Computed values

| Crystal | Case | Method | Remark | Result |
|---|---|---|---|---|
| methylated amorphous SiO2 (a model of SiOCH), with 2.8 Si-CH3 and 1.4 OH per nm² | reaction O-H* + Si3H8 → O-SiH(SiH3)2* + H2, 1.45 nm² cell, gas at 10 Pa | transition-state theory on optB88-vdW//r2SCAN+rVV10 | r2SCAN+rVV10 missed its lab check on sticking probabilities; one patch of a glass that a learned potential made; the slab may have a lower form | Ea(from adsorbed state, 250 °C) in the Arrhenius rate law 1.52 eV; log10(k/s⁻¹) from the adsorbed state at 250 °C -2.7; lg(k_rev/s⁻¹), T = 250 °C -10.6; log10 of the reaction probability at 250 °C -13.6 |
| the reaction CHCHCCHCH* → CHCHC* + C2H2* on Ni-terminated δ-Ni2Si(100) (axes b < a < c) | - | harmonic transition-state theory on optB88-vdW//rev-vdW-DF2 | the same calculation in rev-vdW-DF2 missed its lab check on barriers | lg(k_fwd/s⁻¹) at 200 °C -2.1; lg(k_fwd/s⁻¹) at 300 °C 0.5; lg(k_fwd/s⁻¹) at 400 °C 2.3; lg(k_rev/s⁻¹) at 300 °C, site-normalised, unit coverages 4.3 |
| amorphous In-Ga-Zn-O (In:Ga:Zn = 4:2:3) | O atom (neighbours Zn at 1.94 Å (which has 5 O), In at 2.08 Å (6 O), In at 2.13 Å (4 O); 2.72 Å from the defect) at an O vacancy holding one H (charge -1; as H on metal; the missing O was bonded to 2 In and 2 Zn; nearest metals In at 2.1 Å, Zn at 2.2 Å, Zn at 2.3 Å, In at 2.4 Å and In at 2.8 Å) | DFT (r2SCAN) | not checked against measurements; a learned potential made the glass; it may ionize in a larger cell; metals trap two of the electrons, and in HSE06 such forms are almost never as stable as charge +1; without the cell's charged background, about 0.2 eV higher per unit of positive charge; with the core hole its sign may differ | O 1s binding energy shift in the initial-state approximation, relative to the O mean in the pristine film -0.78 eV; O 1s binding energy shift in the initial-state approximation, relative to the same atom without the defect -0.45 eV |
| InGaZnO4 with an amorphous structure | Ga atom (neighbours O at 1.88, 1.92, 2.00 and 2.14 Å; H at 1.60 Å; nearest metal Ga at 3.06 Å; 1.6 Å from the defect) at interstitial H (charge -1; as H on metal; nearest metals Ga at 1.6 Å, Ga at 2.6 Å, In at 2.7 Å, Zn at 2.9 Å and Ga at 3.0 Å) | DFT (r2SCAN) | not checked against measurements; a learned potential made the glass; usually not the lowest form at this charge; without the cell's charged background, about 0.2 eV higher per unit of positive charge; with the core hole its sign may differ | Ga 1s binding energy shift in the initial-state approximation, relative to the Ga mean in the pristine film -0.32 eV; Ga 1s binding energy shift in the initial-state approximation, relative to the same atom without the defect -0.42 eV |
| amorphous Ga2O3 | reaction Ga-O + H2O → Ga-OH + H-O of one molecule with one Ga-O bond, at one 1.79 Å bond picked for a low product, with the attacked Ga bonded to 4 O, and the leaving O to 2 Ga at an angle of 103° to the bond, with the molecule beside it, before it reacts | r2SCAN+rVV10 | a learned potential made the glass; other bonds change too | d(Ga–O) between the attacked and leaving atoms 1.83 angstrom; distance between the attacked Ga and the O of the molecule 3.29 angstrom; d(O_molecule–H_transferred) 1.08 angstrom; r(leaving O···transferred H) 1.41 angstrom |
| clean W(110) surface | reaction MoF6 → MoF5* + F* at a full inhibitor layer of aniline (bound by aniline → C6H6N* + ½ H2; 2.0 per nm²), less one molecule per cell,, 1.48 nm² surface unit cell | optB88-vdW//r2SCAN+rVV10 | not checked against measurements; from a constrained structure, not a true saddle; other bonds change too | ΔE‡ relative to the separated reactants -4.05 eV; shift of the transition-state energy by the inhibitor, inhibited less uninhibited surface, each at its best site -1.34 eV |
| parallel-aligned HfS2 homobilayer with AbC/AbC registry | registry given bottom first, anions in caps | DFT (LDA) | not checked against measurements | spacing of the atomic planes bounding the van der Waals gap 2.792 angstrom; rigid-layer shear (C) mode frequency 18.4 1/cm; wavenumber of the rigid-layer breathing mode 35.6 1/cm |
| N on O's site in amorphous In-Ga-Zn oxide (In:Ga:Zn = 5:1:3) | at an O site originally bonded to Zn at 2.06 Å, In at 2.09 Å, In at 2.12 Å, In at 2.46 Å | hybrid DFT (HSE06) | a learned potential made the glass; not checked against measurements, and a related check on crystals missed; one site in one model | reaction energy for filling the oxygen vacancy with ½N2 (charge state 0 → -1, Fermi level at the CBM, negative if favorable) 1.14 eV |
| isolated neutral Ru–Ru atom pair | lowest potential curve found, separated-atom asymptote set to zero | scalar-relativistic PBE0 | not checked against measurements | pair potential V(r) at r = 1.3 Å 36.03 eV; pair potential V(r) at r = 1.4 Å 19.25 eV; pair potential V(r) at r = 1.5 Å 9.309 eV; pair potential V(r) at r = 1.6 Å 3.626 eV; pair potential V(r) at r = 1.8 Å -0.883 eV; pair potential V(r) at r = 2 Å -1.764 eV |
| an adlayer of N(CH3)2 on N-terminated ε-TaN(10-11) | 1.12 nm² cell | rev-vdW-DF2 | not checked against measurements; a forced packing, past saturation | ΔEf per adsorbate at θ = 6.3 nm⁻² (ref. CH4(g), NH3(g), H2(g)) 1.08 eV; ΔEf per adsorbate at θ = 7.1 nm⁻² (ref. CH4(g), NH3(g), H2(g)) 1.56 eV |
| interstitial H in a non-crystalline In-Ga-Zn mixed oxide (In:Ga:Zn = 5:1:6 by moles of metal) | - | DD-PBE0 | a learned potential made the glass; not checked against measurements | σ of the lowest one-hop proton barrier to another O over sites, charge +1 0.27 eV |
| layered hexagonal (held flat) GaN with La on 8.33% of the cation sites | clamped to the wurtzite phase's (0001) plane at -1% biaxial strain, one quasi-random Ga44La4N48 cell | HSE06 on r2SCAN+rVV10 geometries | this method missed its lab check | calculated bandgap energy (counting any defect levels) 2.50 eV |